The etch step (*O)3SiF + HCl(g) → (*O)2SiClF + *OH (HCl breaking the Si-O back bond) on α-cristobalite SiO2(101) with a surface fluorine density of 4.9 nm⁻² (1.63 nm² cell) was studied in HSE06-D3(BJ)//r2SCAN+rVV10, where its calculated electronic band gap of the thin slab prior to the step, with surface states included equals 8.23 eV, its position of the slab's highest filled level prior to reaction, with the vacuum level set to zero equals -10.3 eV, its slab LUMO energy vs. vacuum before the reaction step equals -2.07 eV, its calculated energy gap Eg of the thin slab with its surface states at the transition state equals 6.74 eV and its calculated Eg of the thin slab with adsorbed products, surface states included equals 7.92 eV.

Within HSE06-D3(BJ)//r2SCAN+rVV10, the reaction Br* + H* → HBr(g) (recombinative desorption) at the two atoms of one dimer (Si-Br and Si-H) on otherwise Cl-terminated Si(001)-(2×1) (2.36 nm² cell) (remark: its k-points omit Γ, so the gap may be too wide) is found to have a calculated thin-slab band gap with surface states for the starting surface of 2.29 eV, an ε_HOMO of the starting slab relative to the vacuum level of -6.65 eV, an energy of the slab's lowest unoccupied state relative to the vacuum level before reaction of -4.36 eV, a calculated post-reaction bandgap of the thin slab with surface states included and any volatile product desorbed of 1.55 eV, an energy of the slab's highest occupied state with respect to vacuum after reaction and desorption of any gaseous byproduct of -6.30 eV and a vacuum-aligned lowest empty level of the slab after reaction and purge of any gaseous product of -4.75 eV.